TaCuSn2 (P4/nmm) by DFT-r2SCAN => field gradient Vzz (Ta) -15.4 ×10²¹ V/m², field gradient's asymmetry (Ta) 0.00, quadrupole coupling size (Ta) 1181 MHz, highest NQR line (Ta) 253 MHz, field gradient Vzz (Cu) 0.56 ×10²¹ V/m², field gradient's asymmetry (Cu) 0.00
K2Cd3O4 (C2/c) by DFT-r2SCAN => field gradient Vzz (K) 1.92 ×10²¹ V/m², field gradient's asymmetry (K) 0.57, quadrupole coupling size (K) 2.81 MHz, highest NQR line (K) 1.48 MHz
Y3Cu2In3 (P-62m) by DFT-r2SCAN => field gradient Vzz (Y) -3.86 ×10²¹ V/m², field gradient's asymmetry (Y) 0.90, field gradient Vzz (Cu) 1.44 ×10²¹ V/m², field gradient's asymmetry (Cu) 0.00, quadrupole coupling size (Cu) 7.64 MHz, highest NQR line (Cu) 3.82 MHz
PbHF3 (P21/m) by DFT-r2SCAN => field gradient Vzz (Pb) 8.01 ×10²¹ V/m², field gradient's asymmetry (Pb) 0.43, field gradient Vzz (H) 1.37 ×10²¹ V/m², field gradient's asymmetry (H) 0.01, quadrupole coupling size (H) 0.095 MHz, highest NQR line (H) 0.071 MHz